Simulation summary

r2SCAN gives Nb2RhCu (space group P4/mmm) an interband ε2 averaged over 800–2500 nm of 52. r²SCAN+rVV10 gives CaHfSb2 (space group R3m) an interband ε2 averaged over 800–2500 nm of 15. r2SCAN gives Hf3Ni4Ge4 (space group Immm) an interband ε2 averaged over 800–2500 nm of 31. r2SCAN predicts that MgMoRu2 (space group P4/mmm) has an interband ε2 averaged over 800–2500 nm of 32. r2SCAN gives MoPt6Zn (space group P4/mmm) an interband ε2 averaged over 800–2500 nm of 60. r2SCAN gives ThRu3B2 (space group P6/mmm) an interband ε2 averaged over 800–2500 nm of 33. r2SCAN gives TiCoIrPt (space group Pmmm) an interband ε2 averaged over 800–2500 nm of 34. r2SCAN predicts that Rh4AuZnGa2 (space group P4/mmm) has an interband ε2 averaged over 800–2500 nm of 28.